otherwise unpassivated Si(001)-(2×1), reaction SiHCl2* → SiCl2* + H* (decomposition of an adsorbed fragment; the group's H moves to a surface Si atom that is three or more bonds from its site, and its Si atom bonds to a surface Si atom that is bonded to its site) at neighbouring atoms of two dimers in one row (Si-SiHCl2 and Si-H), surface supercell of 2.36 nm²
functional: transition-state theory on RPBE//r2SCAN+rVV10
remark: r2SCAN+rVV10 missed its lab check on barriers; a lower path may exist; the reference surface isn't in its lowest form; the reference surface relaxed to a lower form
common logarithm of the reaction rate constant over the barrier (s⁻¹) at T = 400 °C: 7.0
common logarithm of the reaction rate constant over the barrier (s⁻¹) at T = 600 °C: 8.4
common logarithm of the reaction rate constant over the barrier (s⁻¹) at T = 800 °C: 9.3
common logarithm of the reaction rate constant over the barrier (s⁻¹) at T = 1000 °C: 9.9

hydroxylated hexagonal-phase La2O3 (0001) (OH coverage = 10.0 nm⁻²), reaction O-AlMe(OiPr)* + H2O → O-Al(OH)(OiPr)* + CH4 (co-reactant's ligand exchange; following O-H* + AlMe2(OiPr) → O-AlMe(OiPr)* + CH4; the grafted Al is bonded to one O and one OH of the surface), surface supercell of 1.20 nm²
functional: transition-state theory on rev-vdW-DF2//r2SCAN+rVV10
remark: r2SCAN+rVV10 missed its lab check on barriers
log10 k (s⁻¹) for barrier crossing from the adsorbed state, 300 °C: 3.2
log10 k (s⁻¹) for barrier crossing from the adsorbed state, 400 °C: 4.6

α-cristobalite SiO2(101) with a single-silanol density of 4.9 nm⁻², reaction O-AlMeCl* + H2O → O-AlMe(OH)* + HCl (co-reactant's ligand exchange; following O-H* + AlMe2Cl → O-AlMeCl* + CH4; the grafted Al is bonded to one O and one OH of the surface), simulation cell of area 1.63 nm²
functional: transition-state theory on RPBE//r2SCAN+rVV10
remark: r2SCAN+rVV10 missed its lab check on barriers; a higher saddle may lie on the way
log10 k for the surface reaction of the adsorbed reactant (k in s⁻¹, 400 °C): 1.9

Ge(100)-(2×1) with one OH and one H per dimer, all OH on the same side of the dimer row, reaction O-H* + MgCp2 → O-Mg(C5H5)* + CpH (first ligand exchange), surface supercell of 1.28 nm²
functional: transition-state theory on ωB97M-V//r2SCAN+rVV10
remark: r2SCAN+rVV10 missed its lab check on barriers; a higher saddle may lie on the way
log10 k (s⁻¹) for barrier crossing from the adsorbed state, 100 °C: 3.1
log10 k (s⁻¹) for barrier crossing from the adsorbed state, 200 °C: 4.7
log10 k (s⁻¹) for barrier crossing from the adsorbed state, 300 °C: 5.8
log10 k (s⁻¹) for barrier crossing from the adsorbed state, 400 °C: 6.6

amorphous-phase AlOF, ligand transfer F* + Ga(NMe2)3 → NMe2* + GaF(NMe2)2, which hands NMe2 to a top Al atom (originally bonded to 4 F and 2 O), cell area 1.39 nm²
functional: transition-state theory on HSE06-D3(BJ)//r2SCAN+rVV10
remark: r2SCAN+rVV10 missed its lab check on barriers; a higher saddle may lie on the way; a lower path may exist; one site of one small amorphous model; the barrier may be largely the molecule's release from another site; the starting site has a lower form
log10 k (k in s⁻¹) at 150 °C, starting from the adsorbed state: -28.4
log10 k (k in s⁻¹) at 250 °C, starting from the adsorbed state: -20.8
log10 k (k in s⁻¹) at 350 °C, starting from the adsorbed state: -15.6

hydroxylated (0001) surface of α-Al2O3 with a bridging OH density of 15.3 nm⁻², reaction O-H* + O-TaCl4* → (O)2TaCl3* + HCl (later ligand exchange; following O-H* + TaCl5 → O-TaCl4* + HCl; the grafted Ta is bonded to one O and two OH of the surface), surface supercell of 1.37 nm²
functional: transition-state theory on RPBE//r2SCAN+rVV10
remark: r2SCAN+rVV10 missed its lab check on barriers; a higher saddle may lie on the way
common logarithm of the reaction rate constant over the barrier (s⁻¹) at T = 100 °C: 8.4
common logarithm of the reaction rate constant over the barrier (s⁻¹) at T = 200 °C: 9.3
common logarithm of the reaction rate constant over the barrier (s⁻¹) at T = 300 °C: 10.0
common logarithm of the reaction rate constant over the barrier (s⁻¹) at T = 400 °C: 10.4

β-Si3N4(0001) with 6.0 NH2 and 6.0 NH per nm², reaction N-H* + Zr(MeCp)2Me(OMe) → N-Zr(MeCp)2(OMe)* + CH4 (first ligand exchange), 1.50 nm² cell
functional: transition-state theory on HSE06-D3(BJ)//r2SCAN+rVV10 with a ωB97M-V cluster correction
remark: r2SCAN+rVV10 missed its lab check on barriers
log10 k for the surface reaction of the adsorbed reactant (k in s⁻¹, 100 °C): -11.4
log10 k for the surface reaction of the adsorbed reactant (k in s⁻¹, 200 °C): -6.4
log10 k for the surface reaction of the adsorbed reactant (k in s⁻¹, 300 °C): -3.1
log10 k for the surface reaction of the adsorbed reactant (k in s⁻¹, 400 °C): -0.8

OH-terminated amorphous HfO2 (6.7 OH nm⁻²), reaction O-AlMeCl* + H2O → O-AlCl(OH)* + CH4 (co-reactant's ligand exchange; following O-H* + AlMe2Cl → O-AlMeCl* + CH4; the grafted Al is bonded to one O and one OH of the surface), simulation cell of area 1.19 nm²
functional: transition-state theory on r2SCAN+rVV10
remark: this method missed its lab check on barriers; one patch of a glass that a learned potential made; the barrier may be largely the molecule's release from another site
log10 k for the surface reaction of the adsorbed reactant (k in s⁻¹, 300 °C): 4.6
log10 k for the surface reaction of the adsorbed reactant (k in s⁻¹, 400 °C): 5.7

GaN(0001) with three F for every four top Ga atoms, ligand transfer F* + Hacac → acac* + HF, which hands acac to a top Ga atom (originally bonded to 3 N and 3 F), cell area 1.40 nm²
functional: transition-state theory on RPBE//r2SCAN+rVV10
remark: r2SCAN+rVV10 missed its lab check on barriers; a higher saddle may lie on the way; other bonds change too; the barrier may be largely the molecule's release from another site; the polar slab has an unscreened field; the products lie above the transition state
log10 k (k in s⁻¹) at 150 °C, starting from the adsorbed state: 6.9
log10 k (k in s⁻¹) at 250 °C, starting from the adsorbed state: 8.0
log10 k (k in s⁻¹) at 350 °C, starting from the adsorbed state: 8.8

unpassivated, adsorbate-free Si(001) surface, 2×1, reaction SnH4(g) → SnH3* + H* (dissociative adsorption) at neighbouring atoms of two dimers in one row (bare Ge and bare Ge), surface supercell of 2.36 nm²
functional: transition-state theory on rev-vdW-DF2//r2SCAN+rVV10
remark: r2SCAN+rVV10 missed its lab check on barriers; a barrierless path may exist; a state with two lone dangling bonds may have a lower, spin-polarized form
log10 k (s⁻¹) for barrier crossing from the adsorbed state, 400 °C: 9.4
log10 k (s⁻¹) for barrier crossing from the adsorbed state, 600 °C: 9.9

hydroxylated rutile SnO2(110), with 4.7 terminal OH and 4.7 bridging OH per nm², reaction OH* + AcOH → OAc* + H2O (surface group's replacement), 1.29 nm² cell
functional: transition-state theory on r2SCAN+rVV10
remark: not checked against measurements; sensitive to the slab's thickness
log10 k (s⁻¹) for barrier crossing from the adsorbed state, 300 °C: 4.2
log10 k (s⁻¹) for barrier crossing from the adsorbed state, 400 °C: 5.3

Ni(111) clean surface, reaction Ti(NMe2)4 → Ti(NMe2)3* + NMe2* (dissociative adsorption), surface supercell of 0.83 nm²
functional: transition-state theory on rev-vdW-DF2//r2SCAN+rVV10
remark: r2SCAN+rVV10 missed its lab check on barriers; crowded by its periodic images
log10 k (s⁻¹) for barrier crossing from the adsorbed state, 100 °C: 6.6
log10 k (s⁻¹) for barrier crossing from the adsorbed state, 200 °C: 8.0
log10 k (s⁻¹) for barrier crossing from the adsorbed state, 300 °C: 8.9
log10 k (s⁻¹) for barrier crossing from the adsorbed state, 400 °C: 9.5

clean Si(001)-(2×1) under +3.0% biaxial strain, reaction In (second layer) + Si (top layer) → In (top layer) + Si (second layer) (direct exchange between the top two layers; the two bonded atoms swap places directly, with no adatom or vacancy to help), surface supercell of 2.51 nm²
functional: transition-state theory on r2SCAN+rVV10
remark: not checked against measurements; a bare dimer is flat rather than buckled in some state; its electronic state is in doubt; on this stretched face a flat dimer may be lower
common logarithm of the reaction rate constant over the barrier (s⁻¹) at T = 400 °C: 4.5
common logarithm of the reaction rate constant over the barrier (s⁻¹) at T = 600 °C: 6.6
common logarithm of the reaction rate constant over the barrier (s⁻¹) at T = 800 °C: 7.9
common logarithm of the reaction rate constant over the barrier (s⁻¹) at T = 1000 °C: 8.7

4H-SiC(0001) with every top-layer Si capped by one OH, reaction O-H* + Si2Cl6 → O-Si(SiCl3)Cl2* + HCl (first ligand exchange; SiCl3 = trichlorosilyl), simulation cell of area 0.98 nm²
functional: transition-state theory on rev-vdW-DF2//r2SCAN+rVV10
remark: r2SCAN+rVV10 missed its lab check on barriers; on the hexagonally stacked one of this polytype's two terraces
log10 k for the surface reaction of the adsorbed reactant (k in s⁻¹, 300 °C): -2.8
log10 k for the surface reaction of the adsorbed reactant (k in s⁻¹, 400 °C): -0.7

zinc-blende ZnS(110), with one H2S for each top Zn, a third of them split into SH and H, reaction S-H* + AlMe3 → S-AlMe2* + CH4 (first ligand exchange), 1.22 nm² cell
functional: transition-state theory on ωB97M-V//r2SCAN+rVV10
remark: r2SCAN+rVV10 missed its lab check on barriers; the reference surface relaxed to a lower form
log10 k (s⁻¹) for barrier crossing from the adsorbed state, 100 °C: 7.5
log10 k (s⁻¹) for barrier crossing from the adsorbed state, 200 °C: 8.5
log10 k (s⁻¹) for barrier crossing from the adsorbed state, 300 °C: 9.2
log10 k (s⁻¹) for barrier crossing from the adsorbed state, 400 °C: 9.6

ZnF2(110) surface with one added formula unit of ZnF2, ligand transfer F* + AlCl(CH3)2 → Cl* + AlF(CH3)2, which hands Cl to the added Zn atom (originally bonded to 5 F), cell area 1.65 nm²
functional: transition-state theory on ωB97M-V//r2SCAN+rVV10
remark: r2SCAN+rVV10 missed its lab check on barriers; a higher saddle may lie on the way; the products lie above the transition state
log10 k (k in s⁻¹) at 150 °C, starting from the adsorbed state: 9.8
log10 k (k in s⁻¹) at 250 °C, starting from the adsorbed state: 10.5
log10 k (k in s⁻¹) at 350 °C, starting from the adsorbed state: 11.0

adsorbate-free RuO2(110), reaction N2H4 → NHNH2* + H* (dissociative adsorption), surface supercell of 1.18 nm²
functional: transition-state theory on rev-vdW-DF2//r2SCAN+rVV10
remark: r2SCAN+rVV10 missed its lab check on barriers; its electronic state is in doubt; r2SCAN+rVV10's magnetism here may be an artefact
log10 k (s⁻¹) for barrier crossing from the adsorbed state, 100 °C: 10.5
log10 k (s⁻¹) for barrier crossing from the adsorbed state, 200 °C: 11.0
log10 k (s⁻¹) for barrier crossing from the adsorbed state, 300 °C: 11.3
log10 k (s⁻¹) for barrier crossing from the adsorbed state, 400 °C: 11.5

otherwise H-terminated C(111) diamond surface, reaction BH2* → BH* + H* (decomposition of an adsorbed fragment; the group's H moves to a surface C atom that is two bonds from its site) at two neighbouring top atoms (C-BH2 and bare C), simulation cell of area 0.88 nm²
functional: transition-state theory on r2SCAN+rVV10
remark: this method missed its lab check on barriers
decadic logarithm of the unimolecular rate constant in s⁻¹ for barrier crossing at 700 °C: 8.0
decadic logarithm of the unimolecular rate constant in s⁻¹ for barrier crossing at 900 °C: 8.8
decadic logarithm of the unimolecular rate constant in s⁻¹ for barrier crossing at 1100 °C: 9.4

Al(111) clean surface, reaction TiCl3* → TiCl2* + Cl* (further dissociation; following TiCl4 → TiCl3* + Cl*; the grafted Ti is bonded to three Al of the surface), surface supercell of 1.10 nm²
functional: transition-state theory on rev-vdW-DF2//r2SCAN+rVV10
remark: not checked against measurements; a lower path may exist
log10 of the rate constant in s⁻¹ from the start of the path at 100 °C: 5.7
log10 of the rate constant in s⁻¹ from the start of the path at 200 °C: 7.2
log10 of the rate constant in s⁻¹ from the start of the path at 300 °C: 8.1
log10 of the rate constant in s⁻¹ from the start of the path at 400 °C: 8.8

AlN(10-10), with one NH2 on each top Al and one H on each top N, reaction N-H* + AlH3(NEtMe2) → N-AlH2(NEtMe2)* + H2 (first ligand exchange), 0.93 nm² cell
functional: transition-state theory on HSE06-D3(BJ)//r2SCAN+rVV10
remark: r2SCAN+rVV10 missed its lab check on barriers; a higher saddle may lie on the way
log10 k for the surface reaction of the adsorbed reactant (k in s⁻¹, 100 °C): 2.1
log10 k for the surface reaction of the adsorbed reactant (k in s⁻¹, 200 °C): 4.3
log10 k for the surface reaction of the adsorbed reactant (k in s⁻¹, 300 °C): 5.8
log10 k for the surface reaction of the adsorbed reactant (k in s⁻¹, 400 °C): 6.8

α-AlF3(01-12) carrying one AlF3 adspecies, ligand transfer F* + AlCl3 → Cl* + AlFCl2, which hands Cl to the added Al atom (originally bonded to 5 F), cell area 1.92 nm²
functional: transition-state theory on ωB97M-V//r2SCAN+rVV10
remark: r2SCAN+rVV10 missed its lab check on barriers; a higher saddle may lie on the way; a lower path may exist; the barrier may be largely the molecule's release from another site; the products lie above the transition state
log10 k (k in s⁻¹) at 150 °C, starting from the adsorbed state: -9.1
log10 k (k in s⁻¹) at 250 °C, starting from the adsorbed state: -4.7
log10 k (k in s⁻¹) at 350 °C, starting from the adsorbed state: -1.7

hydroxylated β-Ga2O3(010), with 5.8 terminal OH and 5.8 bridging OH per nm², reaction O-GaMe2* + H2O2 → O-GaMe(OMe)* + H2O (oxidant's insertion; following O-H* + GaMe3 → O-GaMe2* + CH4; the grafted Ga is bonded to one O and one OH of the surface), 1.37 nm² cell
functional: transition-state theory on r2SCAN+rVV10
remark: not checked against measurements
log10 k (s⁻¹) for barrier crossing from the adsorbed state, 400 °C: 6.1

hydroxylated anatase TiO2(001), with 4.7 terminal OH per nm², reaction O-Ti(OEt)3* + H2O → O-Ti(OH)(OEt)2* + EtOH (co-reactant's ligand exchange; following O-H* + Ti(OEt)4 → O-Ti(OEt)3* + EtOH; the grafted Ti is bonded to one O and one OH of the surface), 1.28 nm² cell
functional: transition-state theory on HSE06-D3(BJ)//r2SCAN+rVV10
remark: r2SCAN+rVV10 missed its lab check on barriers; the products lie above the transition state
log10 k (s⁻¹) for barrier crossing from the adsorbed state, 300 °C: 8.4
log10 k (s⁻¹) for barrier crossing from the adsorbed state, 400 °C: 9.2

otherwise clean GaSb(110) surface, reaction PH2* + H* → PH* + H2(g) (elimination from an adsorbed fragment; the group's H leaves with the other site's H) at two bonded surface atoms (Ga-PH2 and Sb-H), surface supercell of 1.58 nm²
functional: transition-state theory on RPBE//r2SCAN+rVV10
remark: not checked against measurements; a higher saddle may lie on the way
common logarithm of the reaction rate constant over the barrier (s⁻¹) at T = 400 °C: 5.3
common logarithm of the reaction rate constant over the barrier (s⁻¹) at T = 550 °C: 6.9
common logarithm of the reaction rate constant over the barrier (s⁻¹) at T = 700 °C: 8.0